Simulation summary

## Na_i point defect near the SiO2-on-Si3N4 interface, 4.4 Å from interface 2 in a-Si3N4, bonded to 4 N for q = +1 and to 4 N for q = -1
r2SCAN meta-GGA results
remark: one site in one model; a metastable level in HSE06; the same calculation in HSE06 missed its lab check
transition level above valence band of amorphous Si3N4 (+1/0): 2.14 eV
transition level above valence band of amorphous Si3N4 (0/-1): 0.99 eV

## 4H-SiC(0001), with one OH on each top Si atom, band of the rock of CH3 bonded to Si (mixed with the Si-O stretch of OH bonded to Si; the highest in wavenumber of 3 such; 3 modes per cell) at the reacting site after the step O-H* + SiMe3(NMe2) → O-SiMe3* + HNMe2, 1.0 nm² cell
DFT (PBEsol) results
remark: not checked against measurements; an idealized termination; the product may have lower forms; rough, from few k-points
infrared intensity (per cell, summed over both in-plane directions): 170 km/mol

## Al(C2H5)I adsorbed on Al/Cu-terminated η2-CuAl(001) (axes b < c < a)
optB88-vdW//rev-vdW-DF2 results
remark: the same calculation in rev-vdW-DF2 missed its lab check
formation energy (against Al(s), CH4(g), HI(g) and H2(g)): -1.11 eV

## cubic BAs in F-43m, F on As's site, neutral, F relaxed off the site
r²SCAN + T-matrix results
remark: not checked against measurements
lowest resonant phonon-scattering frequency (sharp or broad, from the scattering phase shifts): 3.4 THz

## Pd at the Σ13 (510)[001] symmetric tilt grain boundary in fcc Cu, one solute atom per 0.98 nm²
RPBE results
remark: only its sign in r2SCAN was checked against measurements
Rice-Wang change in the work of separation per solute atom (negative if embrittling) (solute left where the cleavage finds it): 0.32 eV

## cubic scandium oxide in Ia-3, silver on the scandium site, site 8a, first coordination shell 6 × O, average site–O distance 2.12 Å
HSE06 hybrid DFT results
distance from the Ag atom to its nearest neighbour, O (charge +2): 2.00 Å
displacement of the Ag atom from the lattice site (charge +2): 0.01 Å
distance from the Ag atom to its nearest neighbour, O (charge +1): 2.03 Å
displacement of the Ag atom from the lattice site (charge +1): 0.00 Å
distance from the Ag atom to its nearest neighbour, O (charge 0): 2.18 Å
displacement of the Ag atom from the lattice site (charge 0): 0.00 Å

## a-SiO2 capped with 2.1 trimethylsiloxy and 2.1 OH groups per nm², surface C atom (bonded to 3 H, and to C of the adsorbate; 1.7 Å above the adsorbate-free surface's top heavy atom) beside reacted butanal (turned into C5H11O (with CH3 from the slab, on Si)), adsorbate coverage of 0.69 per nm²
HSE06 ΔSCF on r²SCAN+rVV10 geometries results
remark: its lab check passed, but had no case like this; one small patch, and a learned potential made the glass; the surface is metastable, as it has a lower form; other products may be lower
core-level C 1s binding energy (from the vacuum level of the adsorbate-free surface, calibrated to one measured line): 289.64 eV

## pre-reaction complex of the gas-phase oxidative addition IrCl(CO)2 + CH3CH2I → Ir(C2H5)ClI(CO)2, in the singlet electronic state
ωB97X-D3(BJ) results
entropy at 298 K and 1 bar relative to the separated reactants: -167.3 J/(mol K)
total Hirshfeld charge on the first reactant's atoms: -0.30 e

## single Pb adatom on F-terminated Si(111) (one F per surface Si atom)
r²SCAN+rVV10 results
remark: this method missed its lab check on metal adatoms; the adatom is metastable, as it's lower once it enters or rearranges the surface; an idealized termination
adsorption energy from the free atom (negative if bound): -1.048 eV

## perovskite BaTiO3 with 1 La and 1 K for Ba per 8 formula units, minimum-energy configuration among those sampled, fully optimized, Cm symmetry, a ≤ b ≤ c in pseudocubic notation
r²SCAN+rVV10 results
remark: this method missed its lab check; the cell is polar, so this may be a frozen ferroelectric's response
soft-mode frequency along a: 166 cm-1
soft-mode frequency along b: 166 cm-1
soft-mode frequency along c: 83 cm-1
soft-mode share of the ionic permittivity along a: 0.13
soft-mode share of the ionic permittivity along b: 0.13
soft-mode share of the ionic permittivity along c: 0.15

## wurtzite AlN in P63mc, Hf on Al's site next to a vacancy of N, charge -1, spin 1/2, about C1 symmetry, nucleus: Hf with 4 N at 2.09 to 2.93 Å, part of the defect and with the most spin
PBEsol on HSE06 geometries results
remark: hardly checked against measurements for such a metal; the orbital term is left out, and may be large; the isotropic part lacks core polarization
isotropic ¹⁷⁷Hf hyperfine coupling a: 27.2 MHz
axial ¹⁷⁷Hf hyperfine coupling b (A∥ = a + 2b): 28.1 MHz

## V_N–H complex near the SiO2/polar GaN interface, N-face GaN(000-1)/SiO2, interface no. 2, 5.9 Å on the GaN side
HSE06 hybrid DFT results
remark: one site in one model; this method missed its lab check
isotropic Ga-69 hyperfine coupling of the atom with the most spin (charge state +1): 867.2 MHz

## zinc-blende ZnS in F-43m, N on S's site, charge -1, Td symmetry, local vibrational mode: the highest of 2, 3-fold degenerate
HSE06 at r²SCAN's lattice results
harmonic wavenumber (64-site cell, one k-point): 575 cm-1

## bare Rh(111), ordered monolayer of the alkyne C12H5F17 (R-C≡CH → RCC* + ½ H2, R = 1H,1H,2H,2H-perfluorodecyl), 2.3 molecules per nm², 1 per cell
rev-vdW-DF2 results
number of gauche bonds in the tails: 0 per cell
mean number of bonds to the surface: 6 per molecule
mean bond length from the molecule's C to the surface's Rh: 2.18 Å

## hydroxylated monoclinic ZrO2(-111), with 4.5 bridging OH per nm², Cl atom (bonded to Mo, and to Zr of the surface; one of 2 alike) of intact adsorbed MoOCl4, coverage 0.75 per nm²
r²SCAN ΔSCF on r²SCAN+rVV10 geometries results
remark: not checked against measurements; a bond of the surface opens
core-level Cl 2p3/2 binding-energy shift (relative to Cl bonded to Mo in gaseous MoOCl4): -2.72 eV
initial-state part of the Cl 2p3/2 shift (relative to Cl bonded to Mo in gaseous MoOCl4): -1.85 eV
final-state (screening) part of the Cl 2p3/2 shift (relative to Cl bonded to Mo in gaseous MoOCl4): -0.87 eV

## amorphous In-Zn oxide (In:Zn = 1:2), O atom (bonded to 3 In and 1 Zn; 2.49 Å from the defect) at interstitial H (charge -1; as H on metal; nearest metals Zn at 1.8 Å, In at 1.9 Å, In at 2.3 Å, Zn at 2.8 Å and Zn at 3.2 Å)
LAK on r²SCAN geometries results
remark: such values missed their lab check; a learned potential made the glass; usually not the lowest form at this charge; includes a lasting rearrangement of the glass; the sign means little, as η is near 1
quadrupole coupling C_Q of ¹⁷O: 1.51 MHz

## substitutional carbon (C_O) with additional hydrogen near the a-HfO2/a-InGa3Zn2O8 heterointerface, z = 6.8 Å into amorphous InGa3Zn2O8, with z = 0 at interface 2
r2SCAN meta-GGA results
remark: one site in one model; the defect moves or rebonds away from this site; an unsure charge correction; the passivant doesn't stay bonded at the defect; includes a wider rearrangement of the stack; not checked against measurements
binding energy (positive if bound) relative to interstitial H 4.9 Å into the amorphous InGa3Zn2O8 (Fermi level at the VBM of amorphous InGa3Zn2O8): -0.47 eV
binding energy (positive if bound) relative to interstitial H 4.9 Å into the amorphous InGa3Zn2O8 (Fermi level at mid-gap of amorphous InGa3Zn2O8): -0.47 eV
binding energy (positive if bound) relative to interstitial H 4.9 Å into the amorphous InGa3Zn2O8 (Fermi level at the CBM of amorphous InGa3Zn2O8): -0.47 eV

## splitting of Sn(OH)F2-OSn(OH)3 (SnO2 model cluster) at the Sn–O bond by H2O2 (its O–O bond remaining unbroken) under aqueous conditions, 3 additional explicit water molecules, 1 M etchant, pathway in which the metal first binds the incoming group
r²SCAN-D4/SMD//B3LYP-D4 results
remark: this method missed its lab check; includes the metal's uptake of water; the metal may hold too few waters; forms with a further bridge, which can be much lower, were left out
Gibbs energy of the reactant complex relative to the separated reactants (25 °C): -131.9 kJ/mol
Gibbs energy of the first transition state relative to the separated reactants (Sn-O forms, 25 °C): -106.0 kJ/mol
Gibbs energy of the intermediate relative to the separated reactants (with the bond whole and a new group other than water on the metal, 25 °C): -148.3 kJ/mol
Gibbs energy of the product complex relative to the separated reactants (25 °C): -115.8 kJ/mol

## reaction Mo(C6H6)(CO)3* + O* → Mo(cyclo[CCHCHCHCHCH])(CO)3* + OH* on Mo(110) precovered with 9.1 O per nm², surface cell area 1.75 nm²
harmonic transition-state theory on rev-vdW-DF2 results
remark: this method missed its lab check on clean surfaces' barriers; the barrier may be far too high, as the path may not begin at the reactant's lowest pose; may be too fast, as any rise to the separated fragments isn't counted
log10 of the forward rate constant in s⁻¹ (200 °C, per site at unit coverages): -15.5
log10 of the forward rate constant in s⁻¹ (300 °C, per site at unit coverages): -10.4
log10 of the forward rate constant in s⁻¹ (400 °C, per site at unit coverages): -6.8

## reaction Ir(MeCp)(cod)* → Ir(cyclo[CCH2CH2CHCHCH2CH2CH])(MeCp)* + H* on Ir(111) precovered with 3.7 N per nm², 1.61 nm² cell, cod: 1,5-cyclooctadiene
RPBE//rev-vdW-DF2 results
remark: the reactant is unbound in this method, so this means little
activation barrier from the adsorbed reactant: 1.23 eV

## Al(CH3)3* → Al(CH3)2* + CH3* on hfac-precovered (2.2 nm⁻²) Al-terminated θ-CuAl2(001), 1.83 nm² cell, hfac: hexafluoroacetylacetonate
harmonic transition-state theory on RPBE//rev-vdW-DF2 results
remark: the layer rearranges into a lower form than its reference; the surface itself rearranges; the layer has a lower arrangement that the search missed; counts from the reactant's rearranged layer; the search may have missed a lower arrangement of the layer
log10 of the backward rate constant in s⁻¹ (300 °C, per site at unit coverages): 2.8

## H3O⁺-mediated Al–P bond hydrolysis in Al(OH)2(H2O)–PH2 (AlP cluster model) in aqueous solution, with 3 extra water molecules treated explicitly, 1 mol L⁻¹ etchant, via hydrolysis
ωB97M-V/SMD//B3LYP-D4 results
remark: this method missed its lab check; includes the metal's uptake of water; the metal may hold too few waters
Gibbs energy of the reactant complex relative to the separated reactants (25 °C): -7.6 kJ/mol
Gibbs energy of the first transition state relative to the separated reactants (2 H transfers, 25 °C): 33.3 kJ/mol
Gibbs energy of the intermediate relative to the separated reactants (with the bond whole and no new group other than water on the metal, 25 °C): -60.7 kJ/mol
Gibbs energy of the product complex relative to the separated reactants (25 °C): -83.9 kJ/mol

## zinc blende Al0.75Sc0.25N with C on 2.08% of the anion sites and O on 2.08% of the anion sites, cell and ions relaxed to zero stress, single Al36Sc12CN46O SQS cell
DFT-LDA results
remark: not checked against measurements
lattice constant a: 4.461 Å

## first transition state in the aqueous cleavage of the Si-O bond of Si-OH at a corner of the cage Si4O6, whose other corners bear H (a cluster model of SiO2) by H3PO4, 3 further explicit waters, etchant at 1 mol/L, associative path; at this point: Si-O forms
ωB97M-V/SMD//B3LYP-D4 results
Si-O Wiberg bond order (forming bond): 0.21

## Ge(111) with a single hydrogen atom chemisorbed on each first-layer germanium atom, etch step (*Ge)GeCl3 + HF(g) + H2O(g) → *GeH + GeCl3F(g) + H2O(g) (HF breaking the last Ge-Ge back bond, with H2O as the proton's relay), 1.25 nm² surface cell
HSE06-D3(BJ)//r²SCAN+rVV10 results
remark: not checked against measurements
co-adsorption energy of both molecules before reaction (negative if bound): -0.78 eV
reaction energy (from the separated reactants to the separated products): 0.82 eV
reaction energy (from the separated reactants to the adsorbed products, before desorption): 0.24 eV
desorption energy of both gaseous products: 0.58 eV

## the gas-phase ion-pair formation e⁻ + Ti(MeCp)H3 → TiH3⁺ (rearranged) + MeCp⁻ + e⁻
CCSD(T)//ωB97X-D3(BJ) results
remark: not checked against measurements; some of this molecule's thresholds have a large triples correction
thermochemical threshold energy at 0 K: 9.87 eV

## otherwise clean AlAs(110) surface, reaction PHC(CH3)3* → PH* + H* + CH2C(CH3)2(g) (β-hydride elimination; the group's β H atom goes to a surface As atom that is bonded to its site) at two bonded surface atoms (Al-PHC(CH3)3 and As-H), 1.36 nm² surface cell
transition-state theory on RPBE//r²SCAN+rVV10 results
remark: not checked against measurements; a lower path may exist
log10 of the rate constant of crossing the barrier in s⁻¹ (400 °C): -7.4
log10 of the rate constant of crossing the barrier in s⁻¹ (550 °C): -3.5
log10 of the rate constant of crossing the barrier in s⁻¹ (700 °C): -0.7

## Si0.5Ge0.5(100)(2×1) surface with one hydrogen atom bonded to each end of every dimer, C atom (in CH3Zn; bonded to 3 H and Zn) of reacted ZnMe2 (split into CH3Zn (on Ge) and CH3 (on Si)), adsorbate coverage of 0.82 per nm²
r²SCAN ΔSCF on r²SCAN+rVV10 geometries results
remark: not checked against measurements; one random arrangement of the alloy; other products may be lower
initial-state part of the C 1s shift (relative to C bonded to 3 H and Zn in gaseous ZnMe2): 0.61 eV

## Si substituting for Co at the coincidence interface of B20 CoSi(001) with Ti(0001), one antisite atom per 1.15 nm², matched at 6:15 surface cells, rotated by 0°, Ti strained by 3.4% and -0.5%
r2SCAN meta-GGA results
remark: not checked against measurements; an idealized interface, with no sites tried inside the Ti; the partner has distorted; r2SCAN probably overstates its magnetism; a lower, rearranged form isn't counted; may not be fully relaxed; the host has moments that may be an artifact; the interface was relaxed in a higher electronic state; the conductor would break within itself first
free-surface segregation energy from a substitutional site in bulk CoSi (negative if bound) (antisite atom on the CoSi fracture surface): -2.14 eV

## the gas-phase dissociation BMe2(dmae) → BMe(dmae) + CH3, dmae: 2-dimethylaminoethoxo
r²SCAN-D4//ωB97X-D3(BJ) results
remark: not checked against measurements
bond dissociation energy at 0 K: 3.72 eV

## carbon-doped GaAlAs2 (P-4m2) with [C_As] = 1.4×10²¹ cm⁻³ (6.25% of that sublattice), periodically doped ordered alloy, neutral impurities, r2SCAN cell parameters from before doping, excluding SOC
TASK on r²SCAN geometries results
remark: not checked against measurements
dopant scattering potential for holes (rms matrix element times cell volume, between states 0.78 Å⁻¹ apart and 0.23 eV from the band edge): 55 eV Å³

## rock salt Zn0.67Mg0.33O with Ga on 4.17% of the cation sites and compensating vacancies on 2.08% of the cation sites, stress-free, one quasi-random Zn29Mg16Ga2O48 cell
HSE06 on r²SCAN+rVV10 geometries results
remark: this method missed its lab check
computed band gap (counting any defect levels): 3.61 eV